Simulation summary

crystal; theory; remark; energy of the substitutional Nb above the most stable state of Nb there [eV]; energy of the pair of substitutional Nb and a vacancy on Ru sites above the most stable state of Nb there [eV]
niobium diffusion along the (10-11)[1-210] symmetric tilt grain boundary in hexagonal close-packed ruthenium; RPBE; the same calculation in r2SCAN missed its lab check; 0.00; 1.82